| Formula | Symmetry | System | Theory | Remark | Result |
|---|---|---|---|---|---|
| Bi3AuGa2 | No. 191 | - | GGA-PBE | doubtful: it includes the strain energy of another functional's geometry | ΔHf 0.1 eV atom⁻¹ |
| Si4N4SeO | No. 8 | neutral N self-interstitial, 30-atom cell | PBE+D3(BJ) | - | net magnetic moment of the simulation cell (spin only) 1 μ_B; largest atomic spin magnetic moment 0.801 μ_B |
| Ir3Te2Se4 | No. 8 | - | GGA-PBEsol | - | density of electronic states g(E) within roughly 0.4 eV on either side of the Fermi level 0.230 states/eV per atom; energy relative to the composition-weighted average of IrTe2 and IrSe2 in their C2/m forms -0.292 meV per atom |
| Pt2CsSe3 | No. 166 | - | GGA-PBEsol | doubtful | average ε∞ 9.593; mean long-wavelength refractive index 3.097 |